a-In-Ga-O (cation ratio In:Ga = 3:1), O atom (of those within 4 Å) whose 1s level changes most at interstitial H (charge -1) | HSE06 on r²SCAN geometries (remark: such values missed their lab check; a learned potential made the glass; some sites may ionize in a larger cell; some sites aren't minima in HSE06; some sites include a lasting rearrangement of the glass; most sites probably have a lower form) | mean magnitude of the ¹⁷O quadrupolar coupling constant C_Q over the 3 sites coordinated by 3 In and 1 Ga: 3.11 MHz | ⟨abs(C_Q)⟩ of ¹⁷O over 8 sites bonded to 4 In: 2.76 MHz | mean magnitude of the ¹⁷O quadrupolar coupling constant C_Q over the 3 sites coordinated by 1 In and 2 Ga: 5.89 MHz
amorphous In-Ga-Zn oxide (In:Ga:Zn = 1:4:1), O atom (of those within 4 Å) whose 1s level changes most at interstitial H (charge -1) | LAK on r²SCAN geometries (remark: such values missed their lab check; a learned potential made the glass; some sites include a lasting rearrangement of the glass; most sites probably have a lower form) | mean magnitude of the ¹⁷O quadrupolar coupling constant C_Q over the 3 sites coordinated by 2 In and 1 Ga: 4.98 MHz | mean magnitude of the ¹⁷O quadrupolar coupling constant C_Q over the 4 sites coordinated by 1 In and 2 Ga: 4.00 MHz | size of the quadrupole coupling C_Q of ¹⁷O, mean over the 4 sites where it's bonded to 1 In, 2 Ga and 1 Zn: 2.57 MHz
a-In-Zn-O (cation ratio In:Zn = 1:1), O atom (of those within 4 Å) whose 1s level changes most at an O vacancy (charge +2) | LAK on r²SCAN geometries (remark: such values missed their lab check; a learned potential made the glass; some sites aren't minima in HSE06; some sites include a lasting rearrangement of the glass) | mean magnitude of the ¹⁷O quadrupolar coupling constant C_Q over the 8 sites coordinated by 3 In and 1 Zn: 2.29 MHz | mean magnitude of the ¹⁷O quadrupolar coupling constant C_Q over the 6 sites coordinated by 1 In and 3 Zn: 2.64 MHz